| Crystal | Space group | Theory | Remark | Magnetic moment per atom [μB per atom] |
|---|---|---|---|---|
| trigonal CLa16 | No. 156 | r2SCAN+rVV10 | - | 0.00 |
| orthorhombic GeO4Sr2 | No. 33 | HSE06 | - | 0.00 |
| tetragonal In4Pd17Se4 | No. 87 | r2SCAN | - | 0.00 |
| rhombohedral Ca3O6Ta | No. 148 | HSE06 | the magnetic order is undecided | 0.10 |
| orthorhombic Ca2InSn | No. 38 | r2SCAN | - | 0.00 |
| Mg4HgSe5 | P3m1 | r2SCAN+rVV10 | - | 0.00 |
| monoclinic Ba2Cr2O13Ti4 | No. 12 | r2SCAN+U | - | 0.00 |
| BaAg3Ga2 | Cmcm | r2SCAN | - | 0.00 |
| orthorhombic Al15Ir24La8Ru | No. 35 | r2SCAN | the magnetic order is undecided | 0.01 |
| B2 InPd | - | r2SCAN | - | 0.00 |
| Zr7TcO16 | P1 | r2SCAN | - | 0.00 |
| hexagonal MnNi2Te3 | No. 194 | rev-vdW-DF2 | - | 0.00 |
| monoclinic BiI10O30PrRb4 | No. 5 | r2SCAN | 4f moments left out | 0.00 |
| monoclinic Nb16O80TeV15 | No. 8 | PBEsol | the magnetic order is undecided | 0.01 |
| monoclinic Ir2MgTb2 | No. 15 | r2SCAN | 4f moments left out | 0.00 |
| monoclinic Cd7Sb16Zr | No. 5 | r2SCAN+rVV10 | - | 0.00 |
| triclinic Ba8K2O10 | No. 1 | r2SCAN+rVV10 | - | 0.00 |
| cubic NiSc | No. 221 | r2SCAN | - | 0.00 |
| tetragonal Nb5Sb2Zn | No. 140 | r2SCAN | - | 0.00 |
| monoclinic BiKO8W2 | No. 15 | r2SCAN | - | 0.00 |
| monoclinic BaEuN2 | No. 12 | r2SCAN+rVV10 | - | 1.57 |
| monoclinic GeSe2Sr | No. 14 | HSE06+D3 | - | 0.00 |
| monoclinic B5Ca2Os3 | No. 5 | r2SCAN | - | 0.00 |
| Zr2SiN | P63/mmc | r2SCANh | - | 0.00 |